Computed values

When a top Sr atom (originally bonded to 7 F) carrying 1 OiPr (the surface has 1 F fewer) on (111) facet of SrF<sub>2</sub> (1.29 nm² cell) is calculated with r²SCAN+rVV10, the Bader charge of the Sr atom is 1.71 e, the total Bader charge of the ligands is -0.82 e, the outward displacement of the Sr atom is 0.01 Å, the length of the Sr atom's shortest bond to the surface is 2.48 Å and the number of the Sr atom's remaining bonds to the surface is 6.